HSE06, with r2SCAN's spin-orbit correction run on AsS2 in P21, no. 4 finished: theoretical absorber energy bandgap (Eg) in the photodiode = 2.05 eV
r2SCAN+rVV10 run on ErTeI in Pmmn, no. 59 finished: phonon thermal conductivity κph in the direction where it is highest, from the Boltzmann equation with r2SCAN at 300 K = 4.40 W/(m K)
DFT (r2SCAN) run on Rh2CdS4 in Fd-3m, no. 227 finished: ρ = 5.59 g/cm^3, signed distance to the hull of all other phases (positive above) = -8 meV atom⁻¹, cohesive energy Ec = 4.07 eV per atom
r2SCAN with the coupling to phonons run on SnHf2C MAX phase in P63/mmc, no. 194 finished: γ (r2SCAN) = 5.17 mJ/(mol K²)
r2SCAN+rVV10 run on CdHgTeSe(02-21) slab in R3m, no. 160 finished: surface formation energy = 0.4 J/m²
DFT (r2SCAN) run on Sc6AsS3 in P21/m, no. 11 finished: r2SCAN electron-phonon resistivity at 300 K in the lowest-resistivity direction, including any SOC correction = 126.23 μΩ·cm
DFT (r2SCAN) run on ZrSb(1 0 0) slab in P213, no. 198 finished: surface formation energy = 1.1 J/m²
DFT (r2SCAN) run on cristobalite-like BPO4 finished: BTE-calculated LTC along the a axis at 300 K using r2SCAN = 55.01 W/(m K), lattice thermal conductivity along the b axis at 300 K (BTE, r2SCAN) = 55.01 W/(m K), κL,c(300 K) from DFT (r2SCAN) + phonon BTE = 47.90 W/(m K), Λ50 at 300 K (phonon BTE, r2SCAN) = 49.9 nm, direction-averaged phonon thermal conductivity of the isotopically pure crystal at 300 K from the Boltzmann transport equation with r2SCAN = 52.89 W/(m K), Γ_4ph/Γ_total of heat-carrying phonons at 300 K (r2SCAN, BTE) = 8.5 %
DFT (r2SCAN) run on VNb8(1 1 0) slab in I4/mmm, no. 139 finished: surface formation energy = 2.2 J/m²
DFT (r2SCAN) run on InFe3Ge2(20-21) slab in P6/mmm, no. 191 finished: surface formation energy = 1.3 J/m²
DFT (r2SCAN) run on In5Tb3S12(0 0 1) slab in P21/m, no. 11 (remark: 4f levels left out) finished: ionization potential = 6.3 eV
r2SCAN+U run on Zr2CrO6 in P-1, no. 2 (remark: without scattering by spins) finished: r2SCAN+U phonon thermal conductivity in the a direction at 300 K from Boltzmann transport theory = 10.11 W/(m K), b-axis κL at 300 K from the phonon BTE with r2SCAN+U = 8.03 W/(m K), κph ∥ c (300 K, BTE, r2SCAN with Hubbard U) = 8.78 W/(m K), lattice thermal conductivity along the most conductive direction at 300 K (BTE, r2SCAN+U) = 10.29 W/(m K), average κL at 300 K without isotope scattering (r2SCAN+U, phonon BTE) = 8.85 W/(m K)
Boltzmann equation in the hybrid HSE06, with Rb's mass set to 7 run on YRbTe2 in P63/mmc, no. 194, temperature: 300, mass of: Rb, mass: 7.0 finished: average lattice thermal conductivity at 300 K from the Boltzmann transport equation (HSE06, mass of one element changed) = 3.13 W/(m K), largest principal value of the HSE06 BTE lattice thermal conductivity tensor at 300 K after mass substitution on one element = 3.81 W/(m K), lowest directional κL at 300 K from the HSE06 phonon Boltzmann transport equation with one element's mass modified = 1.77 W/(m K), HSE06 BTE anisotropy factor of κ_lat (max/min over directions) at T = 300 K with the mass of one atomic species changed = 2.15, isotopically pure κ_lat at 300 K (orientational average, phonon BTE, HSE06, mass substitution on one element) = 3.18 W/(m K), mean frequency-normalised phonon broadening at 300 K from HSE06 Boltzmann transport with one element's atomic mass artificially changed = 2.45 %
r2SCAN+rVV10 run on ZnNiBa2 in Amm2, no. 38 finished: bulk modulus B0 = 15 GPa
DFT (r2SCAN) run on Y6In2N in Fm-3m, (100) surface finished: surface formation energy = 1.0 J/m²
HSE06, with a core hole run on SnTi9O20 in C2/m, no. 12 finished: HSE06 site-to-site O 1s BE range (max − min) = 0.24 eV
hybrid DFT (HSE06) run on GaBi3S6 in Cmc21, no. 36 finished: mean atomic volume = 25 Å³ per atom
r2SCAN+rVV10 run on In6HgTe4(1 0 -1) slab in P-1, no. 2 (remark: perhaps lowered by a distortion) finished: surface formation energy = 0.4 J/m²
DFT (r2SCAN) run on In2BaGe2 in P-3m1, no. 164 finished: bulk modulus B0 = 46 GPa
hybrid DFT (HSE06) run on SnIn2Se in I-42d, no. 122 finished: Nv*K* for holes (HSE06) = 1.7, smallest principal hole effective mass (HSE06) = 0.56 m_e, maximum effective mass of holes over all directions with the HSE06 hybrid functional = 0.63 m_e, minimum same-k energy spacing between the topmost valence band and the next near the valence band maximum in HSE06 = 0.05 eV, assured HSE06 complexity factor for holes = 1.7, assured HSE06 hole DOS effective mass = 0.86 m_e
BSE on r2SCAN run on BeLi4Cl6 in Cc, no. 9 finished: Cl K-edge XLD = 0.13 Mb, redshift of the first chlorine K-edge peak from the conduction band onset by the Bethe-Salpeter equation = -0.2 eV
DFT (r2SCAN) run on SnTl3Zr12(0 1 0) slab in Pmmm, no. 47 finished: surface formation energy = 1.6 J/m²
hybrid DFT (HSE06) run on CdP4O11 in P-1, no. 2 finished: theoretical direct gap Eg^dir = 6.49 eV
r2SCAN+rVV10 run on AlPrSi(1 1 2) slab in I41md, no. 109 finished: surface formation energy = 1.3 J/m²